Calculated properties

Q: What does DFT-r2SCAN give for BiTl₂AsTe₄ (P2/m, No. 10)?
A: The compression modulus is 34 GPa.

Task: estimate the DFT-PBEsol result for VWSiGe (Pmm2, No. 25) (in the unit cell of WTiSiGe).
Answer: density of electronic states g(E) within roughly 0.2 eV on either side of the Fermi level 0.787 states/eV per atom

Task: estimate the DFT-PBEsol result for CuGaGe (F-43m).
Answer: lowest q = 0 optical phonon frequency ν_opt (minus sign if imaginary) 147.3 1/cm, electron-phonon coupling constant λ 0.572 and electronic mean free path at T = 300 K 9.407 nm

Task: estimate the DFT-PBEsol result for GaLaLi₂O₄ (I-42m, No. 121) (remark: without LO-TO splitting).
Answer: highest Γ-point phonon frequency 608 1/cm